At the PET-OMat-S+D3(BJ) (machine-learned potential) level, Bi2CuRb5 (R-3m) shows an elastic constant C44 of 2.46 GPa, a highest zone-centre vibration of the computed cell of 202.3 cm⁻¹, a Poisson's ratio (Hill average) of 0.329, a longitudinal speed of sound in a polycrystal of 2.123 km/s, a transverse speed of sound in a polycrystal of 1.072 km/s and an elastic Debye temperature of 104.0 K.

At the MACE-MPA-0 (machine-learned potential) level, Co3CuNi3 (P63/m) shows an elastic constant C44 of 70.75 GPa, a Poisson's ratio (Hill average) of 0.302, a longitudinal speed of sound in a polycrystal of 5.830 km/s, a transverse speed of sound in a polycrystal of 3.106 km/s and an elastic Debye temperature of 463.4 K.

According to MACE-MPA-0 (machine-learned potential), Co2Ga2Ge (P-3m1) has an elastic constant C44 of 66.80 GPa, a Poisson's ratio (Hill average) of 0.293, a longitudinal speed of sound in a polycrystal of 5.296 km/s, a transverse speed of sound in a polycrystal of 2.863 km/s and an elastic Debye temperature of 397.3 K.

At the PET-MAD-S 1.6 (machine-learned potential) level, Cs2PbF2Cl2 (I4/mmm) shows an elastic constant C44 of 5.92 GPa, a Poisson's ratio (Hill average) of 0.291, a longitudinal speed of sound in a polycrystal of 2.947 km/s, a transverse speed of sound in a polycrystal of 1.601 km/s and an elastic Debye temperature of 171.8 K.

At the PET-OMAD-S (machine-learned potential) level, AlIr2Mo (P4/mmm) shows an elastic constant C44 of 184.8 GPa, a Poisson's ratio (Hill average) of 0.261, a longitudinal speed of sound in a polycrystal of 5.603 km/s, a transverse speed of sound in a polycrystal of 3.187 km/s and an elastic Debye temperature of 437.9 K.

According to PET-OMAD-S (machine-learned potential), ordered Ge1.5Si1.5C4 (R3m) has an elastic constant C44 of 146.9 GPa, a Poisson's ratio (Hill average) of 0.183 and a Vickers hardness (empirical estimate) of 24.63 GPa.

According to PET-MAD-S 1.6+D3(BJ) (machine-learned potential), Fr4HfTe4 (I-42m) has an elastic constant C44 of 0.36 GPa, a Poisson's ratio (Hill average) of 0.405, a longitudinal speed of sound in a polycrystal of 1.610 km/s, a transverse speed of sound in a polycrystal of 0.644 km/s and an elastic Debye temperature of 58.50 K.

According to MACE-MPA-0 (machine-learned potential), ScTiVIr2 (I-4m2) (remark: doubtful: it relaxed to a cell whose proportions differ from the given one's by over 8%) has an elastic constant C44 of 31.92 GPa, a Poisson's ratio (Hill average) of 0.388, a longitudinal speed of sound in a polycrystal of 4.417 km/s, a transverse speed of sound in a polycrystal of 1.887 km/s and an elastic Debye temperature of 242.9 K.

According to EAM (force field), CoNi2Pd (I-4m2) has an elastic constant C44 of 86.38 GPa, a Poisson's ratio (Hill average) of 0.341, a longitudinal speed of sound in a polycrystal of 4.937 km/s, a transverse speed of sound in a polycrystal of 2.423 km/s and an elastic Debye temperature of 352.8 K.

According to MACE-MPA-0 (machine-learned potential), NiRu2Sc3 (P4/mmm) has an elastic constant C44 of 43.24 GPa, a Poisson's ratio (Hill average) of 0.305, a longitudinal speed of sound in a polycrystal of 5.572 km/s, a transverse speed of sound in a polycrystal of 2.951 km/s and an elastic Debye temperature of 386.2 K.

According to PET-MAD-S 1.6 (machine-learned potential), Ag6Pd7 (R-3m) has an elastic constant C44 of 14.98 GPa, a Poisson's ratio (Hill average) of 0.387, a longitudinal speed of sound in a polycrystal of 3.936 km/s, a transverse speed of sound in a polycrystal of 1.692 km/s and an elastic Debye temperature of 222.0 K.

According to EAM (force field), Cu7Ni2 (P-31m) has an elastic constant C44 of 47.06 GPa, a Poisson's ratio (Hill average) of 0.332, a longitudinal speed of sound in a polycrystal of 5.007 km/s, a transverse speed of sound in a polycrystal of 2.509 km/s and an elastic Debye temperature of 368.9 K.

At the SevenNet-0 (machine-learned potential) level, FeBiO4 (I41md) shows an elastic constant C44 of 45.97 GPa, a Poisson's ratio (Hill average) of 0.324, a longitudinal speed of sound in a polycrystal of 5.236 km/s, a transverse speed of sound in a polycrystal of 2.672 km/s and an elastic Debye temperature of 381.9 K.

At the MACE-MPA-0 (machine-learned potential) level, Ti3Fe4Ga (P4/mmm) shows an elastic constant C44 of 99.27 GPa, a Poisson's ratio (Hill average) of 0.250, a longitudinal speed of sound in a polycrystal of 6.534 km/s, a transverse speed of sound in a polycrystal of 3.771 km/s and an elastic Debye temperature of 534.1 K.

At the r2SCAN level, AsAuCa (P63mc) (remark: doubtful) shows an elastic constant C44 of 23.81 GPa, a Poisson's ratio (Hill average) of 0.290, a longitudinal speed of sound in a polycrystal of 3.843 km/s, a transverse speed of sound in a polycrystal of 2.090 km/s and an elastic Debye temperature of 246.3 K.

At the SevenNet-l3i5+D3(BJ) (machine-learned potential) level, KAgF6 (R-3m) shows an elastic constant C44 of 6.31 GPa, a Poisson's ratio (Hill average) of 0.353, a longitudinal speed of sound in a polycrystal of 3.236 km/s, a transverse speed of sound in a polycrystal of 1.541 km/s and an elastic Debye temperature of 209.2 K.